First-principles data

At the SevenNet-l3i5 (machine-learned potential) level, ordered Hf0.25Zr0.75N in C2/m (+1.5% uniaxial deformation along [100]) shows an energy relative to the unstrained cell of 2.146 meV/atom and a uniaxial stress, positive in tension of 3.792 GPa.
According to MS0, Cl2O6P2Zr in P-3m1 has a calculated band gap of 4.73 eV.
According to DFT-PBEsol, ordered Rb2Zr0.5Ti0.5P2 in I222 has a formation energy of -0.64 eV per atom.
At the DFT (LDA) level, Ti2Co3Ge in P63/mmc shows a density of states within about 0.4 eV of the Fermi level of 1.159 states/eV per atom.
According to PET-MAD-S 1.6 (machine-learned potential), Au3Cu7 in C2/m has a shear modulus (Hill average) of 46.80 GPa, a Young's modulus (Hill average) of 125.8 GPa, a Poisson's ratio (Hill average) of 0.344, a longitudinal speed of sound in a polycrystal of 3.920 km/s, a transverse speed of sound in a polycrystal of 1.913 km/s and an elastic Debye temperature of 269.1 K.
At the r2SCAN+rVV10 level, C6H18Si2Se in C2/c shows a calculated smallest direct gap of 4.816 eV.
At the hybrid DFT (HSE06) level, chalcopyrite zinc silicon arsenide (+2.4% uniaxial deformation along [001]) shows a volume of 21.8 Å³ per atom.
According to DFT-PBEsol, AuZn2Pb in P4/mmm (on the lattice of AuZn2Ga) has a reflectance at 589 nm of 80.10 %, a refractive index at 589 nm of 2.470, an extinction coefficient at 589 nm of 6.132, a refractive index at 193 nm of 0.951 and an extinction coefficient at 193 nm of 1.855.